Calculated properties

* Ag2BeGeS4 (space group I-4): r2SCAN Ag rms vibrational amplitude per axis at 0 K 5.4 pm, Ag rms vibrational amplitude per axis at 300 K 16.0 pm
* ScAlO$_3$ perovskite: r2SCAN O rms vibrational amplitude per axis at 0 K 5.0 pm, O rms vibrational amplitude per axis at 300 K 6.4 pm, Al rms vibrational amplitude per axis at 0 K 4.1 pm, Al rms vibrational amplitude per axis at 300 K 5.5 pm, Sc rms vibrational amplitude per axis at 0 K 4.0 pm, Sc rms vibrational amplitude per axis at 300 K 6.1 pm
* Cd1 Cu2 Ge1 S4 (space group I$\bar{4}$2m, #121): r2SCAN S rms vibrational amplitude per axis at 0 K 5.0 pm, S rms vibrational amplitude per axis at 300 K 9.7 pm, Cu rms vibrational amplitude per axis at 0 K 5.4 pm, Cu rms vibrational amplitude per axis at 300 K 12.8 pm, Ge rms vibrational amplitude per axis at 0 K 4.1 pm, Ge rms vibrational amplitude per axis at 300 K 8.7 pm
* Cu2BeSiS4 (space group I-42m): r2SCAN Be rms vibrational amplitude per axis at 0 K 7.0 pm, Be rms vibrational amplitude per axis at 300 K 9.6 pm, Si rms vibrational amplitude per axis at 0 K 4.7 pm, Si rms vibrational amplitude per axis at 300 K 7.6 pm, S rms vibrational amplitude per axis at 0 K 4.8 pm, S rms vibrational amplitude per axis at 300 K 8.1 pm
* Be1 Hg3 S4 (space group I$\bar{4}$2m, #121): r2SCAN Be rms vibrational amplitude per axis at 0 K 7.1 pm, Be rms vibrational amplitude per axis at 300 K 11.0 pm, S rms vibrational amplitude per axis at 0 K 5.2 pm, S rms vibrational amplitude per axis at 300 K 11.5 pm, Hg rms vibrational amplitude per axis at 0 K 4.7 pm, Hg rms vibrational amplitude per axis at 300 K 17.2 pm
* Al3 In1 Sb4 (space group P$\bar{4}$3m, #215): r2SCAN Al rms vibrational amplitude per axis at 0 K 5.4 pm, Al rms vibrational amplitude per axis at 300 K 10.7 pm, In rms vibrational amplitude per axis at 0 K 4.2 pm, In rms vibrational amplitude per axis at 300 K 11.2 pm, Sb rms vibrational amplitude per axis at 0 K 4.0 pm, Sb rms vibrational amplitude per axis at 300 K 10.1 pm
* rock-salt CaO: r2SCAN O rms vibrational amplitude per axis at 0 K 5.8 pm, O rms vibrational amplitude per axis at 300 K 7.8 pm, Ca rms vibrational amplitude per axis at 0 K 4.4 pm, Ca rms vibrational amplitude per axis at 300 K 7.1 pm
* Al1 In7 Sb8 (space group F$\bar{4}$3m, #216): r2SCAN Al rms vibrational amplitude per axis at 0 K 5.6 pm, Al rms vibrational amplitude per axis at 300 K 11.3 pm, In rms vibrational amplitude per axis at 0 K 4.3 pm, In rms vibrational amplitude per axis at 300 K 12.4 pm, Sb rms vibrational amplitude per axis at 0 K 4.1 pm, Sb rms vibrational amplitude per axis at 300 K 11.3 pm
* Li7 N4 V1 (space group P4$_2$/nmc, #137): r2SCAN Li rms vibrational amplitude per axis at 0 K 8.0 pm, Li rms vibrational amplitude per axis at 300 K 10.5 pm, N rms vibrational amplitude per axis at 0 K 5.4 pm, N rms vibrational amplitude per axis at 300 K 7.2 pm, V rms vibrational amplitude per axis at 0 K 3.5 pm, V rms vibrational amplitude per axis at 300 K 5.6 pm
* Mg1 Te3 Zn2 (space group Cc, #9): r2SCAN Mg rms vibrational amplitude per axis at 0 K 6.2 pm, Mg rms vibrational amplitude per axis at 300 K 13.0 pm, Zn rms vibrational amplitude per axis at 0 K 5.1 pm, Zn rms vibrational amplitude per axis at 300 K 12.9 pm, Te rms vibrational amplitude per axis at 0 K 4.1 pm, Te rms vibrational amplitude per axis at 300 K 11.2 pm
* Ga1 In7 P8 (space group F$\bar{4}$3m, #216): r2SCAN P rms vibrational amplitude per axis at 0 K 4.9 pm, P rms vibrational amplitude per axis at 300 K 9.1 pm, Ga rms vibrational amplitude per axis at 0 K 4.4 pm, Ga rms vibrational amplitude per axis at 300 K 9.3 pm, In rms vibrational amplitude per axis at 0 K 4.0 pm, In rms vibrational amplitude per axis at 300 K 9.8 pm
* Bi1 O2 (space group C2/c, #15): r2SCAN O rms vibrational amplitude per axis at 0 K 6.0 pm, O rms vibrational amplitude per axis at 300 K 9.7 pm, Bi rms vibrational amplitude per axis at 0 K 3.0 pm, Bi rms vibrational amplitude per axis at 300 K 7.5 pm
* melilite-type Pr$_2$Be$_2$GeO$_7$: r2SCAN Pr rms vibrational amplitude per axis at 0 K 3.1 pm, Pr rms vibrational amplitude per axis at 300 K 6.5 pm
* O5 Si1 Y2 (space group P2$_1$/c, #14): r2SCAN O rms vibrational amplitude per axis at 0 K 5.6 pm, O rms vibrational amplitude per axis at 300 K 8.3 pm, Si rms vibrational amplitude per axis at 0 K 4.0 pm, Si rms vibrational amplitude per axis at 300 K 6.1 pm, Y rms vibrational amplitude per axis at 0 K 3.5 pm, Y rms vibrational amplitude per axis at 300 K 6.7 pm
* Ba2 O6 Te1 Zn1 (space group Fm$\bar{3}$m, #225): r2SCAN O rms vibrational amplitude per axis at 0 K 5.9 pm, O rms vibrational amplitude per axis at 300 K 8.7 pm, Zn rms vibrational amplitude per axis at 0 K 4.3 pm, Zn rms vibrational amplitude per axis at 300 K 8.2 pm, Te rms vibrational amplitude per axis at 0 K 2.7 pm, Te rms vibrational amplitude per axis at 300 K 5.4 pm
* Dy2 O3 (space group P$\bar{3}$m1, #164): r2SCAN O rms vibrational amplitude per axis at 0 K 5.6 pm, O rms vibrational amplitude per axis at 300 K 8.4 pm, Dy rms vibrational amplitude per axis at 0 K 3.0 pm, Dy rms vibrational amplitude per axis at 300 K 6.9 pm
* CaCu2S2 (space group P-3m1): r2SCAN S rms vibrational amplitude per axis at 0 K 5.0 pm, S rms vibrational amplitude per axis at 300 K 8.6 pm, Ca rms vibrational amplitude per axis at 0 K 5.0 pm, Ca rms vibrational amplitude per axis at 300 K 8.9 pm, Cu rms vibrational amplitude per axis at 0 K 5.5 pm, Cu rms vibrational amplitude per axis at 300 K 12.6 pm
* Ca1 N1 O2 Ta1 (space group Pmc2$_1$, #26): r2SCAN N rms vibrational amplitude per axis at 0 K 5.5 pm, N rms vibrational amplitude per axis at 300 K 7.6 pm, O rms vibrational amplitude per axis at 0 K 5.7 pm, O rms vibrational amplitude per axis at 300 K 8.1 pm, Ca rms vibrational amplitude per axis at 0 K 4.9 pm, Ca rms vibrational amplitude per axis at 300 K 8.6 pm
* lakargiite (CaZrO$_3$): r2SCAN O rms vibrational amplitude per axis at 0 K 5.8 pm, O rms vibrational amplitude per axis at 300 K 8.5 pm, Ca rms vibrational amplitude per axis at 0 K 4.9 pm, Ca rms vibrational amplitude per axis at 300 K 8.6 pm, Zr rms vibrational amplitude per axis at 0 K 3.2 pm, Zr rms vibrational amplitude per axis at 300 K 5.8 pm
* tetragonal rutile SnO$_2$: r2SCAN O rms vibrational amplitude per axis at 0 K 5.3 pm, O rms vibrational amplitude per axis at 300 K 7.4 pm, Sn rms vibrational amplitude per axis at 0 K 2.9 pm, Sn rms vibrational amplitude per axis at 300 K 5.4 pm
* rock-salt MgO: r2SCAN O rms vibrational amplitude per axis at 0 K 5.1 pm, O rms vibrational amplitude per axis at 300 K 6.3 pm, Mg rms vibrational amplitude per axis at 0 K 4.7 pm, Mg rms vibrational amplitude per axis at 300 K 6.3 pm
* Ag2Al2Te3Se (space group C2): r2SCAN Te rms vibrational amplitude per axis at 0 K 4.2 pm, Te rms vibrational amplitude per axis at 300 K 12.2 pm
* As1 Cd2 Ge2 P3 (space group C2, #5): r2SCAN Cd rms vibrational amplitude per axis at 0 K 4.5 pm, Cd rms vibrational amplitude per axis at 300 K 11.6 pm
* Ag1 Cd1 Cu1 Si1 Te4 (space group I$\bar{4}$, #82): r2SCAN Cd rms vibrational amplitude per axis at 0 K 4.8 pm, Cd rms vibrational amplitude per axis at 300 K 14.6 pm, Te rms vibrational amplitude per axis at 0 K 4.1 pm, Te rms vibrational amplitude per axis at 300 K 11.9 pm
* chalcopyrite-type ZnSiP$_2$: r2SCAN Si rms vibrational amplitude per axis at 0 K 4.7 pm, Si rms vibrational amplitude per axis at 300 K 7.4 pm, P rms vibrational amplitude per axis at 0 K 4.6 pm, P rms vibrational amplitude per axis at 300 K 7.6 pm, Zn rms vibrational amplitude per axis at 0 K 4.5 pm, Zn rms vibrational amplitude per axis at 300 K 9.1 pm
* As1 Be1 Ge1 P1 (space group I2$_1$2$_1$2$_1$, #24): r2SCAN Be rms vibrational amplitude per axis at 0 K 6.6 pm, Be rms vibrational amplitude per axis at 300 K 8.9 pm, P rms vibrational amplitude per axis at 0 K 4.7 pm, P rms vibrational amplitude per axis at 300 K 7.5 pm, Ge rms vibrational amplitude per axis at 0 K 3.9 pm, Ge rms vibrational amplitude per axis at 300 K 7.5 pm
* Ag2CdSiS4 (space group I-42m): r2SCAN Si rms vibrational amplitude per axis at 0 K 4.9 pm, Si rms vibrational amplitude per axis at 300 K 9.9 pm, S rms vibrational amplitude per axis at 0 K 5.4 pm, S rms vibrational amplitude per axis at 300 K 12.5 pm, Ag rms vibrational amplitude per axis at 0 K 5.8 pm, Ag rms vibrational amplitude per axis at 300 K 19.4 pm
* AgCuCdSiS4 (space group I-4): r2SCAN Si rms vibrational amplitude per axis at 0 K 4.8 pm, Si rms vibrational amplitude per axis at 300 K 9.0 pm, S rms vibrational amplitude per axis at 0 K 5.2 pm, S rms vibrational amplitude per axis at 300 K 10.7 pm, Cu rms vibrational amplitude per axis at 0 K 5.6 pm, Cu rms vibrational amplitude per axis at 300 K 13.9 pm
* Ag2ZnSnS4 (space group I-42m): r2SCAN S rms vibrational amplitude per axis at 0 K 5.4 pm, S rms vibrational amplitude per axis at 300 K 12.1 pm, Zn rms vibrational amplitude per axis at 0 K 5.1 pm, Zn rms vibrational amplitude per axis at 300 K 12.5 pm, Ag rms vibrational amplitude per axis at 0 K 5.8 pm, Ag rms vibrational amplitude per axis at 300 K 19.0 pm
* wurtzite GaAs (space group P6$_3$mc, #186): r2SCAN Ga rms vibrational amplitude per axis at 0 K 4.3 pm, Ga rms vibrational amplitude per axis at 300 K 9.2 pm, As rms vibrational amplitude per axis at 0 K 4.0 pm, As rms vibrational amplitude per axis at 300 K 8.5 pm
* Hf1 O4 Zr1 (space group P$\bar{1}$, #2): r2SCAN O rms vibrational amplitude per axis at 0 K 5.3 pm, O rms vibrational amplitude per axis at 300 K 7.2 pm, Zr rms vibrational amplitude per axis at 0 K 3.1 pm, Zr rms vibrational amplitude per axis at 300 K 5.5 pm, Hf rms vibrational amplitude per axis at 0 K 2.7 pm, Hf rms vibrational amplitude per axis at 300 K 5.4 pm
* Al2 Bi1 Sb1 (space group I$\bar{4}$2d, #122): r2SCAN Al rms vibrational amplitude per axis at 0 K 5.5 pm, Al rms vibrational amplitude per axis at 300 K 11.1 pm, Sb rms vibrational amplitude per axis at 0 K 4.0 pm, Sb rms vibrational amplitude per axis at 300 K 10.1 pm, Bi rms vibrational amplitude per axis at 0 K 3.6 pm, Bi rms vibrational amplitude per axis at 300 K 10.5 pm